Simulation summary

HSE06 run on wurtzite BeO, As_O defect, defect charge of -1 finished: interatomic separation r(As-Be) for the 3 Be atoms closest to As = 1.94 angstrom, As–Be stretching force constant for the 3 nearest Be neighbors = 16.4 eV/Å², d(As–Be) for the 4th nearest Be atom = 1.97 angstrom, bond-stretching force constant k between As and its 4th closest Be atom = 13.7 eV/Å²